First-principles data

Within ωB97M-V//r2SCAN+rVV10, the reaction HfCl4 → HfCl3* + Cl* at a full inhibitor layer of pinacolborane (bound by HBpin + H* → BC6H12O2* + H2; 3.3 per nm²) on amorphous HfO2 with 6.7 OH per nm² (1.19 nm² cell) (remark: not checked against measurements; one patch of a glass that a learned potential made; the top may be a constrained point on the way into the layer) is found to have a transition-state level, with the zero of energy at the separated reactants of 2.68 eV and an increase in TS energy caused by the inhibitor, relative to the uninhibited surface, each at its best site of 5.22 eV. The reaction Hf(NEtMe)4 → Hf(NEtMe)3* + NEtMe* (opening one of the surface's Si-O bonds; Hf(NEtMe)4 = tetrakis(ethylmethylamido)hafnium) on amorphous SiO2 with 4.1 F per nm² (1.45 nm² cell) was studied in rev-vdW-DF2//r2SCAN+rVV10 (remark: not checked against measurements; one patch of a glass that a learned potential made; the slab has a lower form), where its adsorbed-product state energy with respect to the isolated reactants (with annealing of the surface) equals -1.58 eV.